aqueous silicon–silicon bond oxidation in the Si(SiH₃)(OH)F–SiH₃ cluster model of Si with peracetic acid as the oxidizer (with 3 extra water molecules treated explicitly, 1 mol L⁻¹ etchant, oxidation via a multistep mechanism) was studied in PBE0-D3(BJ)/SMD//B3LYP-D4 (remark: this method missed its lab check), where its Gibbs free energy of association of the separated reactants into the reactant complex at 25 °C equals 14.6 kJ/mol, its G(TS1) − G(separated reactants) for Si–O bond formation with H transfer at 25 °C equals 42.8 kJ/mol, its ΔG(INT) vs. separated reactants (adduct, 25 °C) equals 42.2 kJ/mol, its ΔG(TS2) vs. separated reactants (Si–O forming, Si–Si and O–O breaking, 25 °C) equals 50.6 kJ/mol and its ΔG of the product complex vs. separated reactants (25 °C) equals -510.5 kJ/mol.
Within optB88-vdW//rev-vdW-DF2, *MoOCl → *MoO + *Cl over Mo(110) (remark: this method puts whole depositions too far uphill) is found to have a ΔrE for separately adsorbed species of 0.18 eV.
Al(CH₂CHCH₂)(N(CH₃)₂)2/CoAl(110) (Al/Co-terminated) was studied in detailed balance with unit sticking on RPBE//rev-vdW-DF2 (remark: the same calculation in rev-vdW-DF2 missed its lab check on binding energies; the program warned about an electronic state), where its log10 of the rate constant for desorption in s⁻¹ at 200 °C equals 10.2, its log10 of the rate constant for desorption in s⁻¹ at 300 °C equals 12.3 and its log10 of the rate constant for desorption in s⁻¹ at 400 °C equals 13.8.
Within r2SCAN+rVV10, XeF2 adsorbed on bare RuAl(110) (coverage 1.00 per nm², reacted: split into Xe (on Ru), F (on Al) and F (on Al and Ru), 2 Xe-F bonds opened) is found to have a shortest Xe_ads–Ru_surf bond distance of 2.93 Å, a shortest F_ads–Ru_surf bond distance of 2.42 Å and a shortest F_ads–Al_surf bond distance of 1.76 Å.
gaseous Mo(CNMe) (name: (methyl isocyanide)molybdenum) was studied in ωB97M-V//ωB97X-D3(BJ) (remark: a ground state's spin is unsure), where its first vertical ionization energy equals 6.29 eV.
The reaction RuO4 → RuO3* + O* at a full inhibitor layer of pyridine (bound by pyridine → pyridine*; 2.5 per nm²), less one molecule per cell, on bare Ru(0001) (1.57 nm² cell, gas at 10 Pa) was studied in transition-state theory on r2SCAN+rVV10 (remark: not checked against measurements; from a constrained structure, not a true saddle; with estimated vibrations), where its log10 of the net rate per site in s⁻¹ at 150 °C, ignoring competing reactions equals 4.3, its log10 of the net rate per site in s⁻¹ at 250 °C, ignoring competing reactions equals 4.3 and its log10 of the net rate per site in s⁻¹ at 350 °C, ignoring competing reactions equals 4.2.
a free-standing (112) film of 8 cation layers cut from tetragonal (P42/nmc) Hf0.5Zr0.5O2 (indexed on a 3.6 × 3.6 × 5.2 Å cell, Hf and Zr in alternate planes, with 3 × (O added as a peroxide) on each face per 37 Å² cell) was studied in r2SCAN+rVV10 (remark: not checked against measurements; it may have no barrier to the lower form; only metastable), where its distance between cation planes 7 and 8, counting from the side with the higher vacuum potential equals 1.755 Å.
Within r2SCAN meta-GGA, Siᵢ in orthorhombic Rh₂Si (Pnma) (remark: not checked against measurements) is found to have an a-axis migration volume of -1.2 Å3, a Vineyard attempt frequency along a of 5.9 THz and an absolute value of the saddle-point imaginary phonon frequency for diffusion along a of 2.4 THz.
Within r2SCAN meta-GGA, an In atom (bonded to 6 O; 2.48 Å from the defect) at interstitial H (charge +1; as a hydroxyl; nearest metals Zn at 2.4 Å, In at 2.5 Å, Zn at 2.6 Å, Ga at 3.3 Å and Ga at 3.7 Å) in reduced-density amorphous InGaZnO₄ (ρ = 4.75 g cm⁻³) (remark: such values missed their lab check, which had only other elements; a learned potential made the glass) is found to have a ¹¹⁵In NMR quadrupolar coupling parameter C_Q of 260 MHz and a ηQ of 0.19.
Within B2GP-PLYP-D3(BJ)//ωB97X-D3(BJ), the gas-phase electron-impact dissociative ionization e + RhH(CO)₃ → Rh(CO)₃⁺ + H + 2e (remark: not checked against measurements) is found to have a thermochemical onset at 0 K of 10.58 eV.
An O atom (bonded to 1 Ga and 3 Zn; 3.90 Å from the defect) at an O vacancy (charge +2; the missing O was bonded to 1 Ga and 3 Zn; nearest metals Zn at 2.0 Å, Zn at 2.5 Å, Zn at 2.7 Å, Ga at 2.8 Å and Ga at 3.1 Å) in amorphous In-Ga-Zn-O (In:Ga:Zn = 1:3:6) was studied in r2SCAN meta-GGA (remark: such values missed their lab check; a learned potential made the glass; includes a lasting rearrangement of the glass), where its ¹⁷O quadrupole coupling C_Q (eQV_zz/h) equals -3.74 MHz and its ηQ equals 0.82.
An O atom (bonded to 4 In; 3.49 Å from the defect) at an O vacancy (charge 0; the missing O was bonded to 4 In; nearest metals In at 1.8 Å, In at 2.2 Å, In at 2.3 Å, In at 2.4 Å and Ga at 3.6 Å) in amorphous In-Ga mixed oxide with a molar In-to-Ga ratio of 3:1 was studied in r2SCAN meta-GGA (remark: such values missed their lab check; a learned potential made the glass; the sign means little, as η is near 1), where its ¹⁷O quadrupole coupling C_Q (eQV_zz/h) equals 2.55 MHz and its ηQ equals 0.90.
Within HSE06 hybrid DFT, a Si dangling bond (backed by three O) near the interface of SiO2 on Si(001) (model 3) (3.6 Å into the amorphous SiO2 from interface 2, total charge 0, reaction: Si• + HCl → Si-Cl + H) (remark: one path at one site in one model; the released atom ends up bonded, not free; not checked against measurements) is found to have an Ea,fwd of 0.42 eV.
Within ωB97X-D3(BJ), the exit-channel complex of the gas-phase Ir(CH₂CHCH₂)(CO)₃ + SiH₂Cl₂ → IrCl(CO)₃ + SiH₂ClCH₂CHCH₂ ligand exchange (in the singlet electronic state) is found to have a d(Ir–C) for the bond broken by the reaction of 2.14 Å, a MBO of the Ir–C bond that breaks in the reaction of 1.28, a d(Si–Cl) for the bond broken by the reaction of 3.79 Å, a MBO of the Si–Cl bond that breaks in the reaction of 0.00, an iridium–chlorine distance for the bond that the reaction forms of 2.38 Å and a Mayer bond order of the Ir–Cl bond formed in the reaction of 0.71.
The reaction HfCpCl3 → HfCl3* + C5H5* (HfCpCl3 = trichloro(cyclopentadienyl)hafnium) on clean (001) surface of C54-type TiSi₂ (1.57 nm² surface unit cell) was studied in optB88-vdW//r2SCAN+rVV10 (remark: r2SCAN+rVV10 missed its lab check on barriers; a higher saddle may lie on the way; includes a rearrangement of the surface; other bonds change too; the slab has a lower form), where its ETS − EIS, with the adsorbed state as initial state (IS) equals 0.45 eV.
the gas-phase dissociation ZrF4(AsH3)⁺ (in loosely held pieces) → ZrF3(AsH3) + F⁺ was studied in ωB97M-V//ωB97X-D3(BJ) (remark: not checked against measurements), where its energy of dissociation at 0 K equals 14.62 eV.